* Cs₂NpSe₃ (space group No. 12): r2SCAN+rVV10 shifted to the HSE06 gap long-wavelength index of refraction 2.26, high-frequency relative permittivity 5.12, n(589 nm) 2.64, long-wavelength birefringence 0.130, birefringence (λ = 589 nm) 0.419, optical absorption edge at 1 μm⁻¹ (direct transitions only) 2.11 eV
* PdIrF₆ (space group No. 163): r2SCAN shifted to the HSE06 gap long-wavelength index of refraction 2.04, high-frequency relative permittivity 4.15, n(589 nm) 2.45, long-wavelength birefringence 0.143, birefringence (λ = 589 nm) 0.386, optical absorption edge at 1 μm⁻¹ (direct transitions only) 2.08 eV
* K₃PaNb₂O₉ (space group No. 164): r2SCAN shifted to the HSE06 gap long-wavelength index of refraction 2.13, high-frequency relative permittivity 4.54, n(589 nm) 2.21, long-wavelength birefringence 0.002, birefringence (λ = 589 nm) 0.005, Abbe number Vd 20
* Tl2Ca3Br8 (space group C2/m): r2SCAN+rVV10 shifted to the HSE06 gap long-wavelength index of refraction 1.83, high-frequency relative permittivity 3.37, n(589 nm) 1.88, long-wavelength birefringence 0.031, birefringence (λ = 589 nm) 0.036, Abbe number Vd 25